alpha-manganese pyrovanadate was studied in r²SCAN+U shifted to the HSE06 gap, where its calculated blueshift of the absorption onset from the bandgap equals 0.06 eV, its photon energy at which the direct absorption coefficient reaches 10 μm⁻¹ equals 2.46 eV, its 589 nm absorption coefficient due to k-conserving transitions equals 0.00 per μm and its ideal solar cell efficiency for a 0.5 μm thick absorber with direct absorption only equals 17.1 %.

SrPu$_2$H$_8$ (No. 12) was studied in r²SCAN shifted to the HSE06 gap, where its calculated blueshift of the absorption onset from the bandgap equals 0.26 eV, its photon energy at which the direct absorption coefficient reaches 10 μm⁻¹ equals 2.80 eV, its 589 nm absorption coefficient due to k-conserving transitions equals 0.00 per μm and its ideal solar cell efficiency for a 0.5 μm thick absorber with direct absorption only equals 6.6 %.

Within r²SCAN+rVV10 shifted to the HSE06 gap, phosphorus (No. 6) is found to have a calculated blueshift of the absorption onset from the bandgap of 0.48 eV, a photon energy at which the direct absorption coefficient reaches 10 μm⁻¹ of 2.63 eV, a 589 nm absorption coefficient due to k-conserving transitions of 0.00 per μm and an ideal solar cell efficiency for a 0.5 μm thick absorber with direct absorption only of 14.0 %.

Tl$_3$Sr$_2$PaTe$_6$ (No. 12) was studied in r²SCAN+rVV10 shifted to the HSE06 gap, where its calculated blueshift of the absorption onset from the bandgap equals 0.64 eV, its photon energy at which the direct absorption coefficient reaches 10 μm⁻¹ equals 2.50 eV, its 589 nm absorption coefficient due to k-conserving transitions equals 0.27 per μm and its ideal solar cell efficiency for a 0.5 μm thick absorber with direct absorption only equals 13.1 %.